Calculated properties

[SOGGA] ordered NbSe0.5S0.5 (space group Pmm2, no. 25), superlattice period 1 + 1: elastic Debye temperature = 472.1 K
[PET-OMat-S (machine-learned potential)] Tl2K2SeS (space group Pmc21), 1 + 1 superlattice: elastic Debye temperature = 122.4 K
[DFT-r2SCAN] MoPdPt (space group Cmmm), 1 + 1 superlattice: elastic Debye temperature = 365.8 K
[PET-OMat-S (machine-learned potential)] CuAgIn2Te4 (space group Pm), 1 + 1 superlattice: elastic Debye temperature = 158.1 K
[PET-OMat-S (machine-learned potential)] ordered Mo0.5W0.5Al5 (space group P312, no. 149), superlattice period 1 + 1: elastic Debye temperature = 597.8 K
[DFT-PBEsol] AlCsAsH (space group P3m1, no. 156): elastic Debye temperature = 260.5 K
[SevenNet-0 (machine-learned potential)] Pb3SnTe4 (space group C2/m): elastic Debye temperature = 173.3 K
[SevenNet-0 (machine-learned potential)] BiYO3 (space group P3m1, no. 156), superlattice period 1 + 1: elastic Debye temperature = 284.2 K
[DFT-PBEsol] Sn2Co2Cu2AuAg (space group Pmmm, no. 47), superlattice period 1 + 1: elastic Debye temperature = 291.0 K